DFT results

We ran r²SCAN on rhombohedral MgGd3O (space group R-3m) and found that its magnetization M is 0.00 μB/atom.
We ran GGA-PBEsol on monoclinic Hf2Co7 (space group C2/m) and found that its magnetization M is 0.79 μB/atom.
When tetragonal RuCoSi (space group P4/nmm) (-3% biaxial strain in the (001) plane) is calculated with r²SCAN, the magnetization M is 0.61 μB/atom.
When tetragonal VPd6In (space group P4/mmm) (at 5 GPa) is calculated with GGA-PBEsol, the magnetization M is 0.01 μB/atom.
When tetragonal MnCo2Ga3 (space group P4/mmm) is calculated with HISS, the magnetization M is 1.26 μB/atom.
When rock salt CoO (+0.8% biaxial strain in the (110) plane) is calculated with HSE (remark: not the ground state), the magnetization M is 1.50 μB/atom.
We ran WC on hexagonal MnNiGe (space group P63/mmc) (spins up-down-up-down) and found that its magnetization M is 0.00 μB/atom.
When orthorhombic Fe5Al6 (space group Immm) is calculated with GGA-PBEsol, the magnetization M is 0.39 μB/atom.